Calculations on ScYN2 [C2/m] with r²SCAN+rVV10 yield a hole mass (harmonic mean over directions) of 0.375 m_e.
With mBJ, we obtain for HfSn3O8 [C222] (remark: doubtful) a hole mass (harmonic mean over directions) of 3.464 m_e.